Ga₅In₂Sb₇ (space group P1, triclinic), neutral lithium in an interstitial position (Liᵢ), 28-atom cell, from the pure elements / TM (remark: doubtful: it includes the strain energy of another functional's geometry) / defect formation enthalpy ΔHf -0.3 eV
alpha-cristobalite GeO₂ (space group P4₁2₁2, tetragonal), neutral germanium-site vacancy (VGe), 24-atom cell / PBEsol / calculated gap between the highest occupied and lowest unoccupied levels 1.172 eV
AlGa₇N₅As₃ (space group P1, triclinic), gallium-site cadmium (CdGa) (site 7 of 7), 1 in 14 / r2SCAN / D(E) averaged from about 0.4 eV below to about 0.4 eV above EF 0.068 states/eV per atom
Rb2TeBr4I2 (space group I4/m) / PET-MAD-S 1.6 (machine-learned potential) / C44 4.95 GPa / Voigt-Reuss-Hill Poisson ratio ν_VRH 0.304 / isotropic aggregate VP 2.089 km/s / isotropic aggregate VS 1.109 km/s / Debye temperature ΘD from the average sound velocity 109.0 K
Pd₄Zr₃Sb₄ (space group P1, triclinic), neutral zirconium-site vacancy (VZr) (11-fold site), 33-atom cell / PBEsol / D(E) averaged from about 0.4 eV below to about 0.4 eV above EF 0.479 states/eV per atom
ordered Hf₀.₂Ti₀.₈S₂ (space group P-3m1, trigonal), neutral titanium interstitial (Tiᵢ), 60-atom cell, from the pure elements / OFR2 (remark: doubtful: it includes the strain energy of another functional's geometry) / defect formation enthalpy ΔHf -2.3 eV
RbScO2 (space group I-42d) / LDA / hole effective mass (harmonic mean over directions) 1.911 mₑ
ordered Sn₁.₅GeSi₀.₅N₄ (space group R3m, rhombohedral), nitrogen-site oxygen (ON) (site 1 of 4), 1 in 32 / r2SCAN+D3(BJ) / substitutional energy -1.7 eV